{"formula": "ScNi6As4", "sg": "P-6m2", "xc": "r²SCAN", "real dielectric function ε_1(633 nm)": 2.4, "imaginary part of the dielectric function at 633 nm": 15}
{"formula": "Ca2LaAlO", "sg": "P4/mmm", "xc": "r²SCAN", "real dielectric function ε_1(633 nm)": 3.3, "imaginary part of the dielectric function at 633 nm": 16}
{"formula": "Zr6PTe2", "sg": "P-62m", "xc": "r²SCAN", "real dielectric function ε_1(633 nm)": -0.52, "imaginary part of the dielectric function at 633 nm": 32}
{"formula": "YNb2Ru5B2", "sg": "Cmmm", "xc": "r²SCAN", "real dielectric function ε_1(633 nm)": 19, "imaginary part of the dielectric function at 633 nm": 30}
{"formula": "ordered Hf0.5Zr0.5In", "sg": "P4/mmm", "xc": "r²SCAN", "real dielectric function ε_1(633 nm)": 3.6, "imaginary part of the dielectric function at 633 nm": 17}
{"formula": "Ca2Cu7Al3", "sg": "P2/m", "xc": "r²SCAN", "real dielectric function ε_1(633 nm)": -11, "imaginary part of the dielectric function at 633 nm": 7.2}
{"formula": "La6S5", "sg": "C2/m", "xc": "r2SCAN+rVV10", "real dielectric function ε_1(633 nm)": -4.2, "imaginary part of the dielectric function at 633 nm": 5.2}
{"formula": "La3Ir2Pt2Si4", "sg": "Immm", "xc": "r²SCAN", "real dielectric function ε_1(633 nm)": 2.5, "imaginary part of the dielectric function at 633 nm": 13}
{"formula": "La5PtIn2", "sg": "Pbam", "xc": "r²SCAN", "real dielectric function ε_1(633 nm)": -4.4, "imaginary part of the dielectric function at 633 nm": 18}
{"formula": "LuNiGa", "sg": "Pnma", "xc": "r²SCAN", "real dielectric function ε_1(633 nm)": -4.1, "imaginary part of the dielectric function at 633 nm": 19}
{"formula": "ScNbPd14", "sg": "P4/mmm", "xc": "r²SCAN", "real dielectric function ε_1(633 nm)": -7.1, "imaginary part of the dielectric function at 633 nm": 29}
{"formula": "Ba3Al3Si2", "sg": "Cmcm", "xc": "r²SCAN", "real dielectric function ε_1(633 nm)": 5.6, "imaginary part of the dielectric function at 633 nm": 14}
{"formula": "Rh2FeSn", "sg": "Fm-3m", "xc": "r²SCAN", "real dielectric function ε_1(633 nm)": 5.6, "imaginary part of the dielectric function at 633 nm": 25}
{"formula": "Ba2AgIn", "sg": "P4/mmm", "xc": "r²SCAN", "real dielectric function ε_1(633 nm)": -0.57, "imaginary part of the dielectric function at 633 nm": 11}
{"formula": "SrAu4Al2", "sg": "I4/mmm", "xc": "r²SCAN", "real dielectric function ε_1(633 nm)": -12, "imaginary part of the dielectric function at 633 nm": 21}
{"formula": "Ti2MnRh", "sg": "Fm-3m", "xc": "r²SCAN", "real dielectric function ε_1(633 nm)": 16, "imaginary part of the dielectric function at 633 nm": 38}
{"formula": "Zr2RuRh", "sg": "P4/mmm", "xc": "r²SCAN", "real dielectric function ε_1(633 nm)": -0.18, "imaginary part of the dielectric function at 633 nm": 16}
{"formula": "PdPtZnAl", "sg": "F-43m", "xc": "r²SCAN", "real dielectric function ε_1(633 nm)": -8.9, "imaginary part of the dielectric function at 633 nm": 5.2}
{"formula": "ordered Mg0.5Zn0.5In7", "sg": "P4/mmm", "xc": "r²SCAN", "real dielectric function ε_1(633 nm)": -43, "imaginary part of the dielectric function at 633 nm": 15}
{"formula": "Hf2InN", "sg": "R3m", "xc": "r²SCAN", "real dielectric function ε_1(633 nm)": 3.9, "imaginary part of the dielectric function at 633 nm": 18}
{"formula": "IrAl2", "sg": "Cmcm", "xc": "r²SCAN", "real dielectric function ε_1(633 nm)": 7.0, "imaginary part of the dielectric function at 633 nm": 7.3}
{"formula": "TiIrAu", "sg": "C2/m", "xc": "r²SCAN", "real dielectric function ε_1(633 nm)": 9.1, "imaginary part of the dielectric function at 633 nm": 28}
{"formula": "CaAuAl", "sg": "P4/nmm", "xc": "r²SCAN", "real dielectric function ε_1(633 nm)": 3.2, "imaginary part of the dielectric function at 633 nm": 15}
{"formula": "TaNb2Ru", "sg": "F-43m", "xc": "r²SCAN", "real dielectric function ε_1(633 nm)": -7.9, "imaginary part of the dielectric function at 633 nm": 30}
{"formula": "Ba2IrPtZn6", "sg": "Fm-3m", "xc": "r²SCAN", "real dielectric function ε_1(633 nm)": 11, "imaginary part of the dielectric function at 633 nm": 6.7}
{"formula": "Sc3Ir4Al8", "sg": "Fm-3m", "xc": "r²SCAN", "real dielectric function ε_1(633 nm)": 4.9, "imaginary part of the dielectric function at 633 nm": 13}
{"formula": "AgSeF6", "sg": "Fm-3m", "xc": "r²SCAN", "real dielectric function ε_1(633 nm)": -2.3, "imaginary part of the dielectric function at 633 nm": 0.55}
{"formula": "Zr3Ni2CuAl3", "sg": "P-62m", "xc": "r²SCAN", "real dielectric function ε_1(633 nm)": 2.2, "imaginary part of the dielectric function at 633 nm": 30}
{"formula": "Ni4ZnSn", "sg": "C2/m", "xc": "r²SCAN", "real dielectric function ε_1(633 nm)": -5.9, "imaginary part of the dielectric function at 633 nm": 12}
{"formula": "Li6PaO6", "sg": "R-3m", "xc": "r²SCAN", "real dielectric function ε_1(633 nm)": 1.7, "imaginary part of the dielectric function at 633 nm": 1.3}
{"formula": "La4YSb5", "sg": "I4/m", "xc": "r2SCAN+rVV10", "real dielectric function ε_1(633 nm)": 9.3, "imaginary part of the dielectric function at 633 nm": 9.5}
{"formula": "Y3Te2S", "sg": "C2/m", "xc": "r2SCAN+rVV10", "real dielectric function ε_1(633 nm)": -3.2, "imaginary part of the dielectric function at 633 nm": 8.3}